SbSO [I4/mmm, no. 139], [110] axis strained uniaxially by +1% | AM05 | density of states within about 0.2 eV of the Fermi energy 0.115 states/eV per atom | energy difference ΔE with respect to the unstrained lattice 1.104 meV/atom | uniaxial stress σ (positive in tension) 1.815 GPa
AgCd2Nb [P4/mmm, no. 123] | DFT (PBEsol) | density of states within about 0.2 eV of the Fermi energy 0.541 states/eV per atom | mean Fermi speed 5.509 10⁵ m/s | polycrystalline shear modulus in the Voigt-Reuss-Hill approximation 35.58 GPa | modulus of elasticity (Hill average) 97.06 GPa | stiffness matrix element C11 196.2 GPa | stiffness matrix element C12 58.94 GPa
TiNb3C4 [Cmmm, no. 65] | optB86b-vdW | density of states within about 0.2 eV of the Fermi energy 0.367 states/eV per atom
NiAgIn4 [P4/mmm] | DFT-LDA | density of states within about 0.2 eV of the Fermi energy 0.396 states/eV per atom
In2AlAs3 [Cm], on the lattice of In2AlSb3 | DFT-LDA | density of states within about 0.2 eV of the Fermi energy 0.379 states/eV per atom
BiNb3TaN3 [Cm, no. 8] | DFT-LDA | density of states within about 0.2 eV of the Fermi energy 0.324 states/eV per atom
V4WSc [F-43m, no. 216] | r2SCAN meta-GGA (remark: doubtful: the average over energy may be far from the value at the Fermi level itself, and can even change the other way) | density of states within about 0.2 eV of the Fermi energy 1.897 states/eV per atom
KBaV2O6 [Fm-3m], on the lattice of KBaTa2O6 | DFT-LDA | density of states within about 0.2 eV of the Fermi energy 0.268 states/eV per atom | max. atomic spin moment ms 0.000 μB
MoAl2 [P2/m], on the lattice of TiAl2 | r2SCAN meta-GGA | density of states within about 0.2 eV of the Fermi energy 0.713 states/eV per atom | intraband plasma frequency ωp (isotropic average) 4.251 eV | orientationally averaged ρλ figure of merit 11.84 10⁻¹⁶ Ω m²
AgSb [Fm-3m] | SCAN+rVV10 | density of states within about 0.2 eV of the Fermi energy 0.474 states/eV per atom | mean Fermi speed 12.04 10⁵ m/s
AlPd5Hf [P4/mmm, no. 123] | r2SCAN meta-GGA | density of states within about 0.2 eV of the Fermi energy 0.169 states/eV per atom
C54 TiSi2 [Fddd, no. 70], -3.6% (001) biaxial strain, out-of-plane dimension fixed | HSE06 hybrid DFT | density of states within about 0.2 eV of the Fermi energy 0.280 states/eV per atom | energy difference ΔE with respect to the unstrained lattice 45.89 meV/atom | average in-plane stress (tensile positive) -16.43 GPa